Simulation summary

Within GLLB-SC, Pb5SnS3Te3 (P3m1) (+2.4% uniaxial strain along [0001]) is found to have a hole mass (harmonic mean over directions) of 0.376 m_e.